Calculated properties

1. Sc2RuPd (No. 123), using the Sc2RuNi cell parameters: BEEF-vdW calculated energy band gap 0.00 eV
2. Au2InBi2Sb (No. 115): optB88-vdW average DOS within approximately ±0.4 eV of the Fermi level 0.437 states/eV per atom